A free-standing 2D crystal of hafnium ditelluride (HfTe$_2$) (space group P$\bar{3}$m1, no. 164) (3-layer slab) was studied in PBE+D3(BJ), where its mean nearest-neighbour distance equals 2.873 Å, its geometric thickness (center to center of the outermost atoms) equals 16.82 Å and its average interlayer spacing equals 6.609 Å. As measured, bulk SiO2 (phase not stated) has a band gap of 9.0 eV (indirect). The (110) surface of SiO2 (space group I-4) (18.8 Å film) was studied in PBE+D3, where its computed energy band gap equals 3.90 eV. BaSrZn$_2$O$_2$S$_2$ (space group Amm2, no. 38) was studied in MACE-MPA-0 (machine-learned potential), where its cell volume per atom equals 19.2 Å3/atom. Within LDA, the rutile germanium dioxide(001) surface (space group P4$_2$/mnm, no. 136) (7.3 Å thick film) (remark: doubtful: it includes the strain energy of another functional's geometry) is found to have a surface energy σ of 2.66 J m⁻². Within PBE, the (110) surface of In2Si2O7 (space group C2/m) (10.5 Å film) is found to have a surface energy σ of 0.77 J m⁻². Within r2SCAN, the chalcopyrite BeSnAs$_2$(110) surface (space group I$\bar{4}$2d, no. 122) (11.9 Å thick film) is found to have a mean nearest-neighbour distance of 2.337 Å, a slab thickness between the outermost nuclei of 10.49 Å and a shortest interatomic distance of 2.213 Å. Experiment gives Al2Cu (I4/mcm) a = 6.07, c = 4.87 Å (θ (tetragonal), precipitate in Al alloy matrix). Within r2SCAN, theta-Al$_2$Cu is found to have an a of 5.987 Å and a c lattice constant of 4.813 Å. Within rev-vdW-DF2, WMo$_3$Te$_3$S$_2$Se$_3$ (space group Pm, no. 6) is found to have a CBM effective mass of 0.63 m₀. Within PBEsol, a Zn-on-Ga substitution in Ag$_3$Ga (space group Pm$\bar{3}$m, no. 221) (substitution level 1/8) is found to have a substitution energy of -0.11 eV. Ti$_3$Co (space group Pm$\bar{3}$m, no. 221) was studied in MEAM (force field), where its cell volume per atom equals 14.9 Å3/atom. Y2ScIn3N6 (space group C2) was studied in PBEsol, where its static k value equals 47.2. When TiO2 (I41/amd) is measured, a = 3.784, c = 9.514 Å (anatase). Within PBE, anatase titanium dioxide is found to have an a of 3.803 Å and a c lattice constant of 9.712 Å.